compound	case	functional	remark	final kinetic energy of the scattered Ne atom [eV]	final-to-initial energy ratio of scattered Ne [%]	θ_out of reflected Ne w.r.t. the surface normal [degrees]	angle between the incident and final velocities of the scattered Ne [degrees]
Br-passivated 2×1 Si(100) surface with each dimer atom capped by a single Br	one impact of a neutral 25 eV Ne atom, normal incidence, aimed 0.1 Å from the highest Si atom, on a line passing 0.77 Å from an Br 2.1 Å above the top and 0.10 Å from an Si at the top, slab at 0 K	r2SCAN molecular dynamics	not checked against measurements; one trajectory, not a mean	9.25	37.0	37	143